Simulation summary

crystal  symmetry  case  functional  result  experiment
CrTi2Te4  C2/m  -  GGA-PBE  D_calc 6.46 g/cm3; E_compound − E_competing phases 56 meV/atom; cohesive energy per atom 4.02 eV/atom; density of states at the Fermi level 0.70 per eV per atom  -
Cs5Cu4O9  Imm2, No. 44  -  r²SCAN  D_calc 4.10 g/cm3; E_compound − E_competing phases 75 meV/atom; cohesive energy per atom 3.54 eV/atom  -
Li4V3O8  P4332, No. 212  -  r2SCAN+U  D_calc 3.66 g/cm3; E_compound − E_competing phases 69 meV/atom  -
Sr2FeCuP2F2  Pccm, No. 49  -  r²SCAN  D_calc 4.76 g/cm3; E_compound − E_competing phases -23 meV/atom; cohesive energy per atom 4.67 eV/atom  -
ScNi5  F-43m, No. 216  -  r²SCAN  D_calc 7.69 g/cm3; E_compound − E_competing phases 41 meV/atom; cohesive energy per atom 4.78 eV/atom; density of states at the Fermi level 1.06 per eV per atom  -
SnSiS3  P21/c, No. 14  -  GGA-PBE  D_calc 3.06 g/cm3; cohesive energy per atom 3.93 eV/atom  -
Ca6NiZnSn  Immm  no spin  r²SCAN  D_calc 3.03 g/cm3; cohesive energy per atom 2.72 eV/atom; density of states at the Fermi level 0.681 per eV per atom  -
Th3RuPt2Al3  P-62m  -  r²SCAN  D_calc 11.12 g/cm3; cohesive energy per atom 6.13 eV/atom; density of states at the Fermi level 0.642 per eV per atom  -
O3N2H6S4  P1  -  r2SCAN+D4  D_calc 1.69 g/cm3  -
KCrO3F  Cc, No. 9  -  r2SCAN+rVV10  D_calc 2.82 g/cm3; E_compound − E_competing phases 3 meV/atom; cohesive energy per atom 4.57 eV/atom  KCrO3F (tetragonal, I41/a): density = 2.66 g/cm³ (single crystal)
Nb4Te4I3Cl9  P1, No. 1  -  r2SCAN+D4  D_calc 4.39 g/cm3; E_compound − E_competing phases 35 meV/atom  -
LaScSb  I4/mmm, No. 139  NSP calculation  r²SCAN  D_calc 5.87 g/cm3; cohesive energy per atom 4.51 eV/atom; density of states at the Fermi level 1.27 per eV per atom  -
TaCo3  I4/mmm, No. 139  -  r²SCAN  D_calc 12.27 g/cm3; E_compound − E_competing phases 76 meV/atom; cohesive energy per atom 5.56 eV/atom; density of states at the Fermi level 0.86 per eV per atom  TaCo3 (α, Cu3Au type, Pm-3m): density = 12.25 g/cm³ (X-ray density, metastable phase, X-ray diffraction)
Ni4CdIn  F-43m, No. 216  -  r²SCAN  D_calc 9.52 g/cm3; E_compound − E_competing phases 100 meV/atom; cohesive energy per atom 3.66 eV/atom; density of states at the Fermi level 0.94 per eV per atom  -
LiGaS2  I-42d, No. 122  -  r2SCAN+rVV10  D_calc 2.97 g/cm3; E_compound − E_competing phases -97 meV/atom; cohesive energy per atom 3.89 eV/atom  LiGaS2 (Pna21): density = 2.94 g/cm³ (calculated X-ray density)
LiSn  Fd-3m, No. 227  -  r²SCAN  D_calc 4.52 g/cm3; E_compound − E_competing phases 181 meV/atom; cohesive energy per atom 2.57 eV/atom; density of states at the Fermi level 0.30 per eV per atom  -
LiPrSn  F-43m  -  r²SCAN  D_calc 5.70 g/cm3; E_compound − E_competing phases 165 meV/atom; density of states at the Fermi level 0.13 per eV per atom  -
MnSc2CrO7  C2/m  -  r2SCAN+U  D_calc 4.62 g/cm3; E_compound − E_competing phases 39 meV/atom  -
CsTl  I4/mmm, No. 139  -  GGA-PBE  D_calc 4.58 g/cm3; E_compound − E_competing phases 55 meV/atom; cohesive energy per atom 1.44 eV/atom; density of states at the Fermi level 0.08 per eV per atom  -
LaOsI  P-3m1  -  vdW-DF-cx  D_calc 8.06 g/cm3; E_compound − E_competing phases 69 meV/atom; density of states at the Fermi level 0.50 per eV per atom  -
Ba2CuWO6  I4/mmm, No. 139  -  r²SCAN  D_calc 7.61 g/cm3; E_compound − E_competing phases 9 meV/atom; cohesive energy per atom 5.80 eV/atom  -
Nd2Th2Si3S  P4/mmm  -  r2SCAN+rVV10  D_calc 6.78 g/cm3; E_compound − E_competing phases 36 meV/atom; density of states at the Fermi level 0.29 per eV per atom  -
TlW2O5N  Ima2, No. 46  -  r²SCAN  D_calc 7.91 g/cm3; E_compound − E_competing phases 49 meV/atom; cohesive energy per atom 5.89 eV/atom  -
NpMn2  Fd-3m, No. 227  -  r²SCAN  D_calc 11.14 g/cm3; E_compound − E_competing phases 41 meV/atom; cohesive energy per atom 3.63 eV/atom; density of states at the Fermi level 1.01 per eV per atom  -
Li2LaAgP2  P3m1  -  r2SCAN+rVV10  D_calc 4.92 g/cm3; cohesive energy per atom 3.95 eV/atom  -
Ti2SiO6  P42/mnm, No. 136  -  r²SCAN  D_calc 4.27 g/cm3; cohesive energy per atom 6.58 eV/atom  -
KHP2O6  C2  -  r²SCAN  D_calc 2.38 g/cm3; E_compound − E_competing phases -25 meV/atom; cohesive energy per atom 4.87 eV/atom  -
Fe2P-type MnFeP  -  -  r²SCAN  D_calc 6.83 g/cm3; cohesive energy per atom 4.30 eV/atom; density of states at the Fermi level 0.262 per eV per atom  -
Co2(AsO4)Cl  P21/m  -  r2SCAN+U  D_calc 4.30 g/cm3  -
U4BC3  C2/m, No. 12  -  r²SCAN  D_calc 13.38 g/cm3; E_compound − E_competing phases 187 meV/atom; cohesive energy per atom 6.53 eV/atom; density of states at the Fermi level 0.98 per eV per atom  -
Tl2NiCoCl6  P4/mmm, No. 123  -  r2SCAN+U+rVV10  D_calc 5.43 g/cm3; E_compound − E_competing phases 29 meV/atom  -
K2MgSn  Cmcm  -  r²SCAN  D_calc 2.35 g/cm3; E_compound − E_competing phases -36 meV/atom; cohesive energy per atom 1.92 eV/atom  -